Simulation summary

When the rubidium calcium chloride RbCa₂Cl₅ (Immm) is calculated with r²SCAN+D3(BJ), the mean electron mass is 0.92 electron masses.